## MoO6TiV2 (space group R3)
LDA+U results
remark: doubtful
CBM effective mass: 5.18 m0

## O2SSc2 (space group P-3m1)
PBEsol results
CBM effective mass: 0.78 m0

## O6Sc2SnSr (space group R3)
r2SCAN results
CBM effective mass: 0.55 m0

## Al8PAs5Sb2 (space group R3m)
PBEsol results
CBM effective mass: 0.34 m0

## RbKScF5 (space group Pmmm)
r2SCAN results
remark: doubtful
CBM effective mass: 3.69 m0

## AlInLi2Se4 (space group I-4)
TM results
CBM effective mass: 0.28 m0

## Bi3Cs3SSe3Te2 (space group Cm)
rMS-RPBEl results
CBM effective mass: 0.20 m0

## AgB2LiS4 (space group I-4)
rMS-RPBEl results
CBM effective mass: 0.44 m0

## MgZn5Se6 (space group Cm)
HSE06 results
CBM effective mass: 0.14 m0

## CsHI2 (space group C2/c)
rVV10 results
CBM effective mass: 0.35 m0

## ScInN2 (space group Pmma)
vdW-DF-cx results
CBM effective mass: 0.24 m0

## KRbLaBiSe4 (space group P2/m)
WC results
remark: doubtful
CBM effective mass: 0.28 m0

## F6FeLa (space group Fm-3m)
r2SCAN results
remark: doubtful
CBM effective mass: 5.74 m0

## GeMg2N4Si (space group I-4)
AK13 results
CBM effective mass: 0.38 m0

## InGa3AlAs5 (space group Imm2)
PBEsol results
CBM effective mass: 0.03 m0

## BGa3P4 (space group R3m)
LDA results
CBM effective mass: 0.26 m0

## MgSSe4Zn4 (space group R3m)
PBEsol+U results
CBM effective mass: 0.13 m0

## CdPbSe2 (space group Pmc21)
MGGAC results
CBM effective mass: 0.48 m0

## Al5As4In2P3 (space group R3m)
r2SCAN results
CBM effective mass: 0.34 m0

## BrH4ILi2O2 (space group Pmm2)
LDA results
CBM effective mass: 0.36 m0

## AsCsLi4NaP (space group Pmm2)
r2SCAN results
CBM effective mass: 0.30 m0

## AlAs2Y (space group P3m1)
vdW-DF2 results
CBM effective mass: 0.11 m0

## BiMoN3 (space group Pmc21)
r2SCAN+SOC results
remark: doubtful
CBM effective mass: 0.85 m0

## BaBrIO4 (space group Aea2)
AM05 results
CBM effective mass: 0.77 m0